Computed values

With DFT (r2SCAN), we obtain for orthorhombic CoScAs in No. 62 a nearest neighbours (Co–As) of 2.38 Å and a nearest neighbours (Sc–As) of 2.75 Å. Calculations on rhombohedral BiAgP₂Se₆ in No. 148 with r2SCAN shifted to the HSE06 gap + SOC yield a refractive index at long wavelengths of 3.17, an electronic permittivity of 10.1, a refractive index at 589 nm of 4.07, a birefringence at long wavelengths of 0.454, a birefringence at 589 nm of 0.987 and an onset of direct absorption at 1 per μm of 1.70 eV.